1. amorphous HfO2 with 6.7 F per nm², reaction F* + Hf(MeCp)2Me(OMe) → Me* + Hf(MeCp)2F(OMe) (Hf(MeCp)2Me(OMe) = methoxo(methyl)bis(methylcyclopentadienyl)hafnium), 1.19 nm² cell, gas at 10 Pa: transition-state theory on ωB97M-V//r2SCAN+rVV10 (remark: r2SCAN+rVV10 missed its lab check on sticking probabilities; a lower path may exist; one patch of a glass that a learned potential made; the slab has a lower form; with estimated vibrations) log10 of the site-normalised net rate (s⁻¹) at 150 °C, parallel reactions not considered -7.0, log10 of the site-normalised net rate (s⁻¹) at 250 °C, parallel reactions not considered -2.7, log10 of the site-normalised net rate (s⁻¹) at 350 °C, parallel reactions not considered -0.2, log10 of the site-normalised net rate (s⁻¹) at 450 °C, parallel reactions not considered -0.1
2. bare TiN(100) surface, reaction [C2H5S]* + MoCl5 → Cl* + [C2H5S]MoCl4* at a full inhibitor layer of diethyl disulfide (bound by Et2S2 → 2 C2H5S*; 2.8 per nm²), less one molecule per cell,, supercell area 1.78 nm², p_gas = 10 Pa: transition-state theory on optB88-vdW//r2SCAN+rVV10 (remark: not checked against measurements; from a constrained structure, not a true saddle; with estimated vibrations) log10 of the reactive sticking coefficient at 400 °C 0.0